Simulation summary

TaRh2Ni in I4/mmm, (100) surface, 7.7 Å film; AM05; surface energy γ 2.87 J m⁻²
Ag6Al(001) surface in No. 12, 6.3 Å thin film; MACE-MPA-0 (machine-learned potential); surface energy γ 0.86 J m⁻²
Hf4ZrCo5(110) surface in No. 123, 8.8 Å thin film; r2SCAN; surface energy γ 2.16 J m⁻²
ScIrCoGa in F-43m, (110) surface, 8.6 Å film; HSE06 (remark: doubtful: it includes the strain energy of another functional's geometry); surface energy γ 2.12 J m⁻²
Hf2TaC2N in P3m1, (11-20) surface, 9.6 Å film; HSE06 (remark: doubtful: it includes the strain energy of another functional's geometry); surface energy γ 3.36 J m⁻²
Pt2AgTe3 in P-3m1, (0001) surface, 15.5 Å film; MS-PBEl (remark: doubtful: it includes the strain energy of another functional's geometry); surface energy γ 0.08 J m⁻²
VPt4(101) surface in No. 87, 9.8 Å thin film; PET-OMat-S (machine-learned potential); surface energy γ 2.15 J m⁻²
HfSnGe2O8 in Imm2, (010) surface, 9.9 Å film; PBEsol; surface energy γ 1.05 J m⁻²
ilmenite-type MgGeO3(10-11) surface in No. 148, 16.4 Å thin film; vdW-DF-cx (remark: doubtful: it includes the strain energy of another functional's geometry); surface energy γ 1.93 J m⁻²
Cs2SnHg2Te4(010) surface in No. 12, 7.0 Å thin film; WC (remark: doubtful: it includes the strain energy of another functional's geometry); surface energy γ 0.26 J m⁻²
tetragonal Na3SbS4 in P-421c, (100) surface, 10.6 Å film; MACE-MPA-0 (machine-learned potential); surface energy γ 0.25 J m⁻²
Hf2NbGa(110) surface in No. 123, 4.9 Å thin film; HSE06 (remark: doubtful: it includes the strain energy of another functional's geometry); surface energy γ 1.93 J m⁻²
V3B4(010) surface in No. 71, 7.5 Å thin film; r2SCAN; surface energy γ 4.32 J m⁻²
CeRu4Sn6 in I-42m, (001) surface, 14.6 Å film; r2SCAN; surface energy γ 1.50 J m⁻²
HfTaSi2C4 in P3m1, (11-20) surface, 8.1 Å film; HSE06 (remark: doubtful: it includes the strain energy of another functional's geometry); surface energy γ 1.65 J m⁻²
BaMnAs2O8 in C2/m, (100) surface, 8.1 Å film; r2SCAN (remark: not the ground state); surface energy γ 1.39 J m⁻²
Sc4TiIr5(101) surface in No. 123, 12.2 Å thin film; r2SCAN+D3(BJ); surface energy γ 2.93 J m⁻²
RhZn2Ga(010) surface in No. 11, 6.2 Å thin film; PBEsol; surface energy γ 1.34 J m⁻²
CoSn4 in Ccce, (110) surface, 10.9 Å film; HSEsol (remark: doubtful: it includes the strain energy of another functional's geometry); surface energy γ 0.82 J m⁻²
Zr2TiZn3 in P4/mmm, (101) surface, 6.1 Å film; HISS (remark: doubtful: it includes the strain energy of another functional's geometry); surface energy γ 2.17 J m⁻²
Fe5Co in P-3m1, (11-20) surface, 4.0 Å film; MEAM (force field); surface energy γ 2.33 J m⁻²
MgAg2TiS4(100) surface in No. 82, 8.5 Å thin film; r2SCAN+D3(BJ)-ATM (remark: doubtful: it includes the strain energy of another functional's geometry); surface energy γ 0.67 J m⁻²
VFeGa(110) surface in No. 107, 18.1 Å thin film; r2SCAN+rVV10; surface energy γ 2.23 J m⁻²
Zn3Se2Te(100) surface in No. 119, 6.1 Å thin film; MACE-MPA-0 (machine-learned potential); surface energy γ 0.27 J m⁻²
Co4AgAl5 in P4/mmm, (110) surface, 4.0 Å film; HSE06 (remark: doubtful: it includes the strain energy of another functional's geometry); surface energy γ 2.20 J m⁻²
Ba2AgO4(001) surface in No. 139, 12.9 Å thin film; SevenNet-l3i5 (machine-learned potential); surface energy γ 0.34 J m⁻²
alpha-quartz SiO2 in P3221, (0001) surface, 5.5 Å film; r2SCAN; surface energy γ 2.58 J m⁻²; vs experiment: SiO2 (quartz, P3121): mean surface energy 0.78 J/m² (powder)
Ta2MoN3(11-20) surface in No. 187, 4.4 Å thin film; HSE06 (remark: doubtful: it includes the strain energy of another functional's geometry); surface energy γ 2.96 J m⁻²
NaNiO2(010) surface in No. 14, 6.0 Å thin film; r2SCAN+rVV10 (remark: doubtful: it includes the strain energy of another functional's geometry); surface energy γ 1.40 J m⁻²
TaNb4CN4(110) surface in No. 107, 8.8 Å thin film; HSE06 (remark: doubtful: it includes the strain energy of another functional's geometry); surface energy γ 1.40 J m⁻²
NaAuO2(100) surface in No. 63, 7.2 Å thin film; SevenNet-0 (machine-learned potential); surface energy γ 0.17 J m⁻²
L12 NbRh3(111) surface, 8.9 Å thin film; r2SCAN; surface energy γ 2.51 J m⁻²